DFT results

compound & space group & system & theory & result \\
\hline
AlGaV₂Se₈ & C2 & +1.5% biaxial strain in the (001) plane, other dimensions held & PBE0+D3(BJ)-ATM & theoretical Eg (direct) 1.640 eV \\
ScBa₂BiO₆ & P4/mmm & - & RPBE & mean atomic volume 16 Å3/atom \\